DFT results

Crystal, Space group, Method, Result, measured
triclinic C34H20N2O8, P-1, r²SCAN+rVV10 shifted to the HSE06 gap, long-wavelength refractive index 1.96; high-frequency dielectric constant 3.86; real part of the complex refractive index at 589 nm 2.14; double refraction at long wavelengths 0.577; optical birefringence at 589 nm 1.187; photon energy at which the direct absorption coefficient reaches 1 μm⁻¹ 1.57 eV, -
Cu2CoB2O6, P21/c, r²SCAN+U shifted to the HSE06 gap, long-wavelength refractive index 1.91; high-frequency dielectric constant 3.64; real part of the complex refractive index at 589 nm 1.98; double refraction at long wavelengths 0.265; optical birefringence at 589 nm 0.330; νd 15, -
orthorhombic BaF5In, P212121, r²SCAN shifted to the HSE06 gap, long-wavelength refractive index 1.56; high-frequency dielectric constant 2.44; real part of the complex refractive index at 589 nm 1.57; double refraction at long wavelengths 0.020; optical birefringence at 589 nm 0.021; νd 80, -
trigonal Ba3Bi2, P-3m1, r²SCAN shifted to the HSE06 gap+SOC, long-wavelength refractive index 3.35; high-frequency dielectric constant 11.2; real part of the complex refractive index at 589 nm 3.40; double refraction at long wavelengths 0.081; optical birefringence at 589 nm 0.087; photon energy at which the direct absorption coefficient reaches 1 μm⁻¹ 0.66 eV, -
orthorhombic F3OOs, Cmcm, r²SCAN+rVV10 shifted to the HSE06 gap, long-wavelength refractive index 2.71; high-frequency dielectric constant 7.33; real part of the complex refractive index at 589 nm 3.40; double refraction at long wavelengths 1.365; optical birefringence at 589 nm 2.558; photon energy at which the direct absorption coefficient reaches 1 μm⁻¹ 2.54 eV, -
monoclinic C26H28Cl2N4O2RuS2, C2, r²SCAN+rVV10 shifted to the HSE06 gap, long-wavelength refractive index 1.93; high-frequency dielectric constant 3.73; real part of the complex refractive index at 589 nm 2.06; double refraction at long wavelengths 0.417; optical birefringence at 589 nm 0.591; νd 7.0, -
orthorhombic B2Eu2GeO8, Pbcn, r²SCAN shifted to the HSE06 gap, long-wavelength refractive index 1.89; high-frequency dielectric constant 3.56; real part of the complex refractive index at 589 nm 1.95; double refraction at long wavelengths 0.103; optical birefringence at 589 nm 0.129; νd 14, -
monoclinic C8H10FN3O5, P21, r²SCAN+rVV10 shifted to the HSE06 gap, long-wavelength refractive index 1.65; high-frequency dielectric constant 2.71; real part of the complex refractive index at 589 nm 1.67; double refraction at long wavelengths 0.142; optical birefringence at 589 nm 0.161; νd 35, -
Rb(H2SeO3)(HSeO3), P212121, r²SCAN shifted to the HSE06 gap, long-wavelength refractive index 1.69; high-frequency dielectric constant 2.86; real part of the complex refractive index at 589 nm 1.72; double refraction at long wavelengths 0.062; optical birefringence at 589 nm 0.067; νd 42, -
monoclinic HfNpS4, C2/m, r²SCAN+rVV10 shifted to the HSE06 gap, long-wavelength refractive index 2.56; high-frequency dielectric constant 6.56; real part of the complex refractive index at 589 nm 2.77; double refraction at long wavelengths 0.374; optical birefringence at 589 nm 0.474; photon energy at which the direct absorption coefficient reaches 1 μm⁻¹ 2.56 eV, -
Sr2FeAlO5, Cmc21, r²SCAN+U shifted to the HSE06 gap, long-wavelength refractive index 1.90; high-frequency dielectric constant 3.60; real part of the complex refractive index at 589 nm 1.94; double refraction at long wavelengths 0.084; optical birefringence at 589 nm 0.101; νd 25, -
monoclinic NaO8S2Sc, C2/m, r²SCAN shifted to the HSE06 gap, long-wavelength refractive index 1.61; high-frequency dielectric constant 2.59; real part of the complex refractive index at 589 nm 1.62; double refraction at long wavelengths 0.014; optical birefringence at 589 nm 0.014; νd 60, "NaO8S2Sc (β): refractive index 1.569 (single crystal, at 589 nm, greatest principal value)"
tetragonal K2MgSe4Si, I-42m, r²SCAN+rVV10 shifted to the HSE06 gap, long-wavelength refractive index 2.16; high-frequency dielectric constant 4.67; real part of the complex refractive index at 589 nm 2.25; double refraction at long wavelengths 0.103; optical birefringence at 589 nm 0.118; νd 19, -
orthorhombic As2Cs2KLu, Ibam, r²SCAN+rVV10 shifted to the HSE06 gap, long-wavelength refractive index 2.41; high-frequency dielectric constant 5.80; real part of the complex refractive index at 589 nm 2.78; double refraction at long wavelengths 0.135; optical birefringence at 589 nm 0.240; photon energy at which the direct absorption coefficient reaches 1 μm⁻¹ 1.92 eV, -
triclinic C9H9N5O, P-1, r²SCAN+rVV10 shifted to the HSE06 gap, long-wavelength refractive index 1.95; high-frequency dielectric constant 3.81; real part of the complex refractive index at 589 nm 2.15; double refraction at long wavelengths 0.815; optical birefringence at 589 nm 1.137; photon energy at which the direct absorption coefficient reaches 1 μm⁻¹ 2.56 eV, -
K3LuV2O8, P-3m1, r²SCAN shifted to the HSE06 gap, long-wavelength refractive index 1.84; high-frequency dielectric constant 3.39; real part of the complex refractive index at 589 nm 1.88; double refraction at long wavelengths 0.068; optical birefringence at 589 nm 0.071; νd 29, -